First-principles data

r2SCAN+rVV10 predicts that a shorted MIM capacitor with a wurtzite Al0.67Sc0.33N(0001) dielectric and Al(111) electrodes (8 cation planes thick, ordered alloy with zigzag chains of the rarer cation, fcc Al strained to fit the film, abrupt single-domain model, with 1/3 F added for each outermost cation at its top interface, polarized toward the top interface, planes counted from the interface that the polarization points away from) (remark: not checked against measurements; an electrode reconstructed) has an average cation charge from Bader analysis in cation layer 1 of 2.22 e, an average cation charge from Bader analysis in cation layer 2 of 2.23 e, an average cation charge from Bader analysis in cation layer 3 of 2.22 e, an average cation charge from Bader analysis in cation layer 4 of 2.23 e, an average cation charge from Bader analysis in cation layer 5 of 2.23 e and an average cation charge from Bader analysis in cation layer 6 of 2.23 e.